r²SCAN+rVV10 predicts that FeBi in #191 has a calculated density of 10.29 g/cm³, an energy above the lowest-energy combination of other phases of 375 meV atom⁻¹, a cohesive energy (E_coh) of 3.36 eV/atom and a DOS at EF of 0.35 per eV per atom.
r²SCAN+rVV10 predicts that Cu₃P₂ in #14 (without spin polarization) has a calculated density of 6.21 g/cm³, a cohesive energy (E_coh) of 3.87 eV/atom and a DOS at EF of 0.114 per eV per atom.